Computed values

compound  symmetry  functional  density of electronic states g(E) within roughly 0.2 eV on either side of the Fermi level [states/eV per atom]
rhombohedral Al2In3NSb4  No. 160  GGA-PBEsol  0.113